r²SCAN ΔSCF on r²SCAN+rVV10 geometries gives a C atom (in C6H17N2OZr; bonded to 3 H and N; one of 2 alike) of the adsorbed product of the step O-Zr(NEtMe)3* + H2O → O-Zr(NEtMe)2(OH)* + HNEtMe (earlier: Zr(NEtMe)4 binds at O-H and loses NEtMe as HNEtMe) on hydroxylated (0001) slab of hexagonal La2O3 (OH coverage: 10.0 nm⁻²) (coverage 0.83 × 10¹⁴ cm⁻²) (remark: not checked against measurements; one of several forms of this termination; the surface is metastable, as it has a lower form; the product may have lower forms; a little less sure, as it converged slowly) a ΔE_B(C 1s) referenced to the mean of 4 C atoms bonded to 3 H and N in gas-phase TEMAZ of -1.52 eV and a final-state (screening) part of the C 1s shift (relative to C bonded to 3 H and N in gaseous Zr(NEtMe)4, a mean over 4 such atoms) of -0.60 eV.

HSE06 ΔSCF on r²SCAN+rVV10 geometries predicts that a C atom (bonded to 3 H and C; one of 4 alike) of intact adsorbed SiH3(NiPr2) on surface-fluorinated (-111)-oriented monoclinic HfO2 (fluorine areal density 18.3 nm⁻²) (coverage 0.76 × 10¹⁴ cm⁻²) (remark: not checked against measurements; the surface is metastable, as it has a lower form; a bond of the surface opens) has a chemical shift ΔE_b of the carbon 1s binding energy relative to carbon bonded to 3 hydrogen atoms and to carbon in SiH3(NiPr2) vapour of -0.23 eV.

HSE06 ΔSCF on r²SCAN+rVV10 geometries predicts that a C atom (bonded to 3 H and C; 0.9 Å above the adsorbate-free surface's top heavy atom) of intact adsorbed iPrOH on dried amorphous SiO2, with strained, exposed Si and 1.4 free OH per nm² (coverage 0.69 per nm²) (remark: not checked against measurements; one small patch, and a learned potential made the glass; the surface is metastable, as it has a lower form; at best metastable, as a reacted form is lower) has a C 1s CLS referenced to C bonded to 3 H and C in the free iPrOH molecule, mean of 2 such atoms of 0.61 eV.

RPBE ΔSCF on r²SCAN+rVV10 geometries gives a C atom (bonded to 3 H and C; one of 8 alike) of intact adsorbed Ti(OiPr)4 on clean Ru(0001) surface (coverage 0.63 × 10¹⁴ cm⁻²) (remark: not checked against measurements) a core-level C 1s binding-energy shift (relative to C bonded to 3 H and C in gaseous Ti(OiPr)4, after adding the adsorbate-free surface's work function) of -0.27 eV.

HSE06 ΔSCF on r²SCAN+rVV10 geometries predicts that a C atom (bonded to 3 H and In; 3.5 Å above the adsorbate-free surface's top heavy atom) of intact adsorbed InMe3 on hydroxylated monoclinic ZrO2(-111) surface (4.5 bridging OH/nm²) (coverage 0.75 × 10¹⁴ cm⁻²) (remark: not checked against measurements; a bond of the surface opens) has a C 1s binding energy shift with respect to C bound to 3 H and one In in gaseous trimethylindium of -1.48 eV.

r²SCAN ΔSCF on r²SCAN+rVV10 geometries predicts that a C atom (in C4H10AlO2; bonded to H, O and 2 C) of the adsorbed product of the step O-AlMe(OiPr)* + H2O2 → O-Al(OMe)(OiPr)* + H2O (earlier: AlMe2(OiPr) monomer binds at O-H and loses Me as CH4) on hydroxylated α-Al2O3(0001) surface with 15.3 bridging OH groups per nm² (coverage 0.73 × 10¹⁴ cm⁻²) (remark: not checked against measurements; the product may have lower forms) has a C 1s core-level shift with respect to C bound to H, O and 2 C in gas-phase dimethylaluminum isopropoxide of -1.81 eV, an initial-state part of the C 1s shift (relative to C bonded to H, O and 2 C in gaseous AlMe2(OiPr)) of -1.06 eV and a final-state (screening) contribution to the C 1s core-level binding-energy shift relative to C bonded to H, O and 2 C in gaseous AlMe2(OiPr) of -0.75 eV.

HSE06 ΔSCF on r²SCAN+rVV10 geometries predicts that a C atom (in C11H24N3Zr; bonded to 3 H and N; one of 6 alike) of reacted ZrCp(NMe2)3 (turned into C11H24N3Zr (with H from the slab, on O)) on Si0.5Ge0.5(100), with OH on each dimer's Si and H on its Ge, on alternate sides of the row (coverage 0.82 per nm²) (remark: not checked against measurements; one random arrangement of the alloy; other products may be lower) has a ΔBE(C 1s) relative to C bound to 3 H and N in CpZr(NMe2)3 vapor of -0.65 eV.

r²SCAN ΔSCF on HSE06 geometries gives a C atom (bonded to 1 O at 1.42 Å and 3 Si at 1.89 to 1.95 Å; 3.2 Å from the defect's centre; 0.8 Å into the 4H-SiC from the interface at the C face (000-1) of 4H-SiC) at interstitial H (charge +1; 0.2 Å into the amorphous SiO2 from the interface at the C face (000-1) of 4H-SiC) in a stack of nitrided 4H-SiC/SiO2 stack with (0001) and (000-1) interfaces (remark: atoms' shifts narrowly missed their lab check; one small model of the interface) a ΔE_B(C 1s) relative to the same atom in the defect-free system of 0.57 eV.

PBEsol ΔSCF on r²SCAN+rVV10 geometries predicts that a C atom (bonded to 3 H and C) of intact adsorbed EtOH on clean Ta(110) surface (coverage 0.81 × 10¹⁴ cm⁻²) (remark: not checked against measurements; at best metastable, as a reacted form is lower) has a core-level C 1s binding-energy shift (relative to C bonded to 3 H and C in gaseous EtOH, after adding the adsorbate-free surface's work function) of -0.41 eV.

RPBE ΔSCF on r²SCAN+rVV10 geometries predicts that a C atom (bonded to 3 H and C; one of 3 alike) of intact adsorbed dicobalt hexacarbonyl tert-butylacetylene on clean Rh(111) surface (coverage 1.01 × 10¹⁴ cm⁻²) (remark: not checked against measurements; partly dissociated, with a bond stretched by over 18%; at best metastable, as a reacted form is lower; a charge-transfer final state, so the main line may lie higher) has a core-level C 1s binding-energy shift (relative to C bonded to 3 H and C in gaseous CCTBA, after adding the adsorbate-free surface's work function) of -1.32 eV.

r²SCAN ΔSCF on r²SCAN+rVV10 geometries predicts that a C atom (in C3H8N; bonded to 3 H and N) of reacted Zr(NEtMe)4 (split into C9H24N3Zr (on Mo and O) and C3H8N (on Mo)) on 0.5 ML O(3-fold hollow)/Mo(110)-(2×1) (coverage 0.55 × 10¹⁴ cm⁻²) (remark: not checked against measurements; other products may be lower) has a core-level C 1s binding-energy shift (relative to C bonded to 3 H and N in gaseous Zr(NEtMe)4, a mean over 4 such atoms, after adding the adsorbate-free surface's work function) of -0.73 eV, an initial-state part of the C 1s shift (relative to C bonded to 3 H and N in gaseous Zr(NEtMe)4, a mean over 4 such atoms, after adding the adsorbate-free surface's work function) of 1.51 eV and a final-state (screening) part of the C 1s shift (relative to C bonded to 3 H and N in gaseous Zr(NEtMe)4, a mean over 4 such atoms, after adding the adsorbate-free surface's work function) of -2.24 eV.

HSE06 ΔSCF on r²SCAN+rVV10 geometries gives a C atom (bonded to 3 H and Ga; C-Ga 1.98 Å) of intact adsorbed GaMe3 on NH2/H-terminated AlN(10-10) (one NH2 on each top-layer Al, one H on each top-layer N) (coverage 1.08 × 10¹⁴ cm⁻²) (remark: not checked against measurements) a ΔE_B(C 1s) relative to gas-phase TMGa (C bound to 3 H and Ga) of -2.20 eV.

r²SCAN ΔSCF on r²SCAN+rVV10 geometries gives a C atom (in C2H5Zn; bonded to 2 H, C and Zn) of the adsorbed product of the step O-H* + ZnEt2 → O-ZnEt* + C2H6 on hydroxylated rutile SnO2(110) slab, 4.7 terminal OH and 4.7 μ-OH per nm² (coverage 0.78 × 10¹⁴ cm⁻²) (remark: not checked against measurements; the product may have lower forms) a C 1s binding energy shift referenced to C bonded to 2 H, C and Zn in gaseous diethylzinc of -0.66 eV, an initial-state C 1s core-level binding-energy shift relative to C bonded to 2 H, C and Zn in ZnEt2(g) of 0.44 eV and a final-state (screening) part of the C 1s shift (relative to C bonded to 2 H, C and Zn in gaseous ZnEt2) of -1.10 eV.

PBEsol ΔSCF on r²SCAN+rVV10 geometries predicts that a C atom (bonded to 2 H, C and Al; one of 3 alike) of intact adsorbed AlEt3 on bare MgO (100) substrate (coverage 0.71 × 10¹⁴ cm⁻²) (remark: not checked against measurements) has a carbon 1s core-electron binding energy shift (ΔCEBE) from C bonded to 2 H, C and Al in an isolated Al(C₂H₅)₃ molecule of -1.67 eV.

RPBE ΔSCF on r²SCAN+rVV10 geometries gives a C atom (bonded to H, 2 C and Ru; C-C 1.50 to 1.51 Å, C-Ru 2.14 Å) of intact adsorbed RuCp2 on bare RuAl (110) substrate (coverage 1.00 × 10¹⁴ cm⁻²) (remark: not checked against measurements; partly dissociated, with a bond stretched by over 18%; at best metastable, as a reacted form is lower) a work-function-corrected C 1s BE shift (adsorbate-free surface Φ added) relative to C bonded to H, 2 C and Ru in gas-phase Ru(C5H5)2 of -1.51 eV.

r²SCAN ΔSCF gives the Sc–As complex (Sc_Si–As_Si) in 4H-silicon carbide (4H polytype, charge 0, on the Si site with 4 C at 1.89 to 1.90 Å and the Si site with 4 C at 1.88 to 1.89 Å, atom: C with 2 Si at 1.85 Å, 1 As at 1.88 Å and 1 Sc at 2.17 Å, 1.9 Å from the defect) (remark: such values missed their lab check) a C 1s core-level shift relative to the same site in the perfect crystal of -0.16 eV, a C 1s core-level binding energy shift relative to the average over C sites in the perfect crystal of -0.13 eV, an initial-state C 1s binding-energy shift with respect to the corresponding site in the pristine crystal of -0.01 eV and a core-hole screening component of the carbon 1s XPS chemical shift vs. the same crystallographic site in the defect-free crystal of -0.15 eV.